First-principles data

formula; symmetry; case; theory; remark; result
titanium monosilicide (TiSi); Cmmm, #65; (0 1 0) slab, 6.2 Å film; GGA-PBEsol; -; density of states N(E) averaged over approximately EF ± 0.2 eV 0.736 states/eV per atom
dimanganese boride (Mn2B); I4/mcm, #140; -; r²SCAN; doubtful; density of states N(E) averaged over approximately EF ± 0.2 eV 0.834 states/eV per atom
bcc iron; Im-3m, #229; (1 1 1) slab, 8.1 Å film; revPBE; -; "density of states N(E) averaged over approximately EF ± 0.2 eV 1.191 states/eV per atom; spin polarisation in the vicinity of the Fermi level 14.14 %; largest local spin magnetic moment μ_spin 2.745 μB"
NiMg; Pm-3m, #221; (1 1 0) slab, 6.4 Å film; r2SCAN+rVV10; -; density of states N(E) averaged over approximately EF ± 0.2 eV 0.495 states/eV per atom
rock-salt scandium monosulfide; -; (1 1 0) slab, 3.6 Å film; r2SCAN+rVV10; -; density of states N(E) averaged over approximately EF ± 0.2 eV 0.913 states/eV per atom
molybdenum (Mo); -; (1 1 0) slab, 6.7 Å film; WC; -; density of states N(E) averaged over approximately EF ± 0.2 eV 1.030 states/eV per atom
HfTaSe2Te2; Pm, #6; -; GGA-PBEsol; -; density of states N(E) averaged over approximately EF ± 0.2 eV 0.441 states/eV per atom
hexagonal tantalum disilicide; -; (0001) slab, 6.6 Å film; GGA-PBEsol; -; density of states N(E) averaged over approximately EF ± 0.2 eV 0.818 states/eV per atom
Mn2AlSb; P2_1, #4; (0 0 1) slab, 9.9 Å film; revPBE; -; "density of states N(E) averaged over approximately EF ± 0.2 eV 0.655 states/eV per atom; spin polarisation in the vicinity of the Fermi level -43.60 %; largest local spin magnetic moment μ_spin 3.715 μB"
Pd; Fm-3m; -; r2SCAN+SOC; -; "density of states N(E) averaged over approximately EF ± 0.2 eV 2.002 states/eV per atom; avg. Fermi velocity vF 2.880 10⁵ m/s"
CsCl-type rhodium aluminide; -; (1 1 0) slab, 12.7 Å film; GGA-PBE; -; density of states N(E) averaged over approximately EF ± 0.2 eV 0.325 states/eV per atom
TaNbWC3; Imm2, #44; (0 1 0) slab, 4.4 Å film; GGA-PBE; -; density of states N(E) averaged over approximately EF ± 0.2 eV 0.494 states/eV per atom
TiNbC2; R-3m, #166; (11-20) slab, 6.2 Å film; GGA-PBEsol; -; density of states N(E) averaged over approximately EF ± 0.2 eV 0.573 states/eV per atom
ScAgGe; -; slab cut parallel to the (10-10) plane, about 8 Å thick (on the ordered crystal's own axes); r2SCAN+rVV10; -; density of states N(E) averaged over approximately EF ± 0.2 eV 0.501 states/eV per atom
Au; I4/mmm; (001) surface, 5.7 Å film; GGA-PBE; doubtful; density of states N(E) averaged over approximately EF ± 0.2 eV 0.310 states/eV per atom
r-TiAl2; -; (0 0 1) slab, 18.2 Å film; r2SCAN+rVV10; -; density of states N(E) averaged over approximately EF ± 0.2 eV 0.425 states/eV per atom
Sn2CGe; P3m1, #156; (11-20) slab, 5.9 Å film; GGA-PBE; doubtful; density of states N(E) averaged over approximately EF ± 0.2 eV 0.286 states/eV per atom
Ta3Mo3N4; P4mm; -; GGA-PBEsol; -; density of states N(E) averaged over approximately EF ± 0.2 eV 0.331 states/eV per atom
hcp Ru; P63/mmc; (0001) surface, 8.5 Å film; PBE+SOC; -; density of states N(E) averaged over approximately EF ± 0.2 eV 1.202 states/eV per atom
TaMoSe4; Cm, #8; atomically thin sheet, 1 layer; PBE+D3(BJ); -; density of states N(E) averaged over approximately EF ± 0.2 eV 0.599 states/eV per atom
ZnIn2; I4/mcm; -; GGA-PBEsol; -; density of states N(E) averaged over approximately EF ± 0.2 eV 0.398 states/eV per atom
molybdenum mononitride (MoN); I4/mmm, #139; (1 0 1) slab, 8.3 Å film; LDA; -; density of states N(E) averaged over approximately EF ± 0.2 eV 0.691 states/eV per atom
dizirconium silicide (Zr2Si); I4/mcm, #140; (1 0 1) slab, 6.2 Å film; GGA-PBEsol; -; density of states N(E) averaged over approximately EF ± 0.2 eV 1.057 states/eV per atom
WC-type NbN; P-6m2; (11-20) surface, 4.4 Å film; PW91; -; density of states N(E) averaged over approximately EF ± 0.2 eV 0.909 states/eV per atom
chromium dioxide (CrO2); -; slab cut parallel to the (100) plane, about 9 Å thick, with Se for the outermost O; GGA-PBEsol; -; "density of states N(E) averaged over approximately EF ± 0.2 eV 0.418 states/eV per atom; spin polarisation in the vicinity of the Fermi level 71.78 %; largest local spin magnetic moment μ_spin 2.415 μB"
WIrO4; Cmmm, #65; (0 1 0) slab, 6.8 Å film; GGA-PBE; -; density of states N(E) averaged over approximately EF ± 0.2 eV 0.873 states/eV per atom
IrAl; -; (110) film, about 11 Å thick; LDA; -; density of states N(E) averaged over approximately EF ± 0.2 eV 0.310 states/eV per atom
CaAl2Si2; -; slab cut parallel to the (11-20) plane, about 8 Å thick, with Li for the outermost Ca; GGA-PBEsol; -; density of states N(E) averaged over approximately EF ± 0.2 eV 0.421 states/eV per atom
1T-niobium diselenide; -; atomically thin sheet, 1 layer; PBE+D3(BJ); -; density of states N(E) averaged over approximately EF ± 0.2 eV 0.692 states/eV per atom
GaAl2; C2/m; (100) surface, 14.1 Å film; GGA-PBE; doubtful; density of states N(E) averaged over approximately EF ± 0.2 eV 0.365 states/eV per atom
W2Mo; -; slab cut parallel to the (001) plane, about 14 Å thick, with Ta for the outermost W; GGA-PBE; -; density of states N(E) averaged over approximately EF ± 0.2 eV 0.907 states/eV per atom
LaTiGe2; Cmcm, #63; (0 0 1) slab, 8.3 Å film; r²SCAN; -; density of states N(E) averaged over approximately EF ± 0.2 eV 0.997 states/eV per atom